Calculated properties

crystal, case, method, remark, result
alpha-quartz silica, "Be_Si, minimum-energy configuration at every charge state", DFT (r2SCAN), the spin is unsure; depends on the cell's size; not checked against measurements, "relaxation volume in charge state 0 8.9 Å3; dE_f/dε for biaxial strain in the (001) plane, tension positive, q = 0 -90 meV/%; lowest slope of formation energy vs. tensile strain among defect orientations, uniaxial stress along [100], charge 0 -72 meV/%; dE_f/dε for uniaxial stress ∥ [100] (ε > 0 in tension, q = 0, max. over orientations) 10 meV/%"
β-Si3N4(0001) slab carrying 6.0 OH and 6.0 NH surface groups per nm², "reaction O-H* + HfCp2Cl2 → O-Hf(C5H5)Cl2* + CpH (HfCp2Cl2 = dichlorobis(cyclopentadienyl)hafnium), at a gas pressure of 10 Pa, in a 1.50 nm² simulation cell", transition-state theory on r2SCAN+rVV10, this method missed its lab check on sticking probabilities; the slab has a lower form; with estimated vibrations, log10 of the frequency factor for reaction of the adsorbed molecule in s⁻¹ at 250 °C 12.9; decadic logarithm of the rate coefficient in s⁻¹ for reaction out of the adsorbed state at 250 °C -2.3
clean surface of InGaZnO4 in the amorphous phase, "F atom (bonded to Si) of intact adsorbed SiF4, θ = 0.86 nm⁻²", HSE06 ΔSCF on r2SCAN+rVV10 geometries, "its lab check passed, but had no case like this; one small patch, and a learned potential made the glass", F 1s XPS binding energy referred to the vacuum level of the surface before adsorption and calibrated to a single measured peak 690.92 eV
amorphous oxide of Ga and Zn in the atomic ratio 1:2, "O atom (bonded to 4 Zn; 3.81 Å from the defect) at interstitial H (charge -1; as a hydroxyl; nearest metals Ga at 2.3 Å, Zn at 2.4 Å, Ga at 2.7 Å, Ga at 2.8 Å and Zn at 2.9 Å)", LAK on r2SCAN geometries, "such values missed their lab check; a learned potential made the glass; metals trap two of the electrons, and in HSE06 such forms are almost never as stable as charge +1", ¹⁷O C_Q -2.59 MHz